Crystal, System, Theory, Remark, Shortest Y–C bond length [Å], Longest Y-C bond distance [Å], Distance from Y to the nearest surface O atom [Å], Length of the longest bond from yttrium to surface oxygen [Å], Δz above the uppermost heavy atom of the adsorbate-free surface [Å]
"hydroxylated α-cristobalite SiO2(101) (single silanols, 4.9 OH/nm²)", "Y atom (in C10H10Y; bonded to 10 C, and to 2 O of the surface) of the adsorbed product of the step O-H* + YCp3 → O-Y(C5H5)2* + CpH, coverage 0.61 per nm²", r2SCAN+rVV10, the product may have lower forms, 2.63, 2.69, 2.20, 2.44, 1.4